Simulation summary

We ran r²SCAN on an As dangling bond (backed by two Ga) with Se in place of the As near the interface of Al2O3 on As-terminated GaAs(001) (0.7 Å into the GaAs from interface 1, the upper As-terminated (001) face of GaAs against Al2O3) (remark: one site in one model; one charge is only metastable; the carrier is trapped on other atoms nearby; the same calculation in HSE06 missed its lab check) and found that its defect transition level (+1/0) above EV of GaAs is -0.29 eV.